First-principles data

TiV2SiC4 (Pmm2) was studied in HSE06, where its DOS within ~0.4 eV of EF equals 0.280 states/eV per atom, its highest Γ-point phonon frequency of the simulation cell equals 790.7 1/cm and its mixing energy relative to TiSi3C4 and TiV3C4 in the Pmm2 structure equals 86.34 meV per atom.
HfTaPdSi2 (Cm) was studied in HISS, where its DOS within ~0.4 eV of EF equals 0.230 states/eV per atom and its mixing energy relative to Hf2PdSi2 and Ta2PdSi2 in the Immm structure equals -17.10 meV per atom.